Computed values

Formula; Symmetry; Functional; Result
PbCdS2; R-3m; r2SCAN+rVV10; magnetic moment per atom 0.00 μ_B/atom
La3Ag4Sn4; Immm; r²SCAN; volume 25.4 Å³/atom
NaAlS2; R-3m; r2SCAN+rVV10, without spin-orbit coupling, at 300 K; "electron effective mass for density of states calculations 1.01 m0; hole density-of-states effective mass 5.75 m0"
InAs3O9; R-3m; r2SCAN+rVV10; ΔHf -1.46 eV per atom